Computed values

Q: What does HSE06 give for SrIn₂As₂ [P6₃/mmc, no. 194]?
A: The E_form is -0.73 eV atom⁻¹.

Q: What does revPBE give for rock-salt CaTe [Fm-3m]?
A: The c33 is 74.1 GPa, the c44 is 18.1 GPa and the c66 is 18.1 GPa.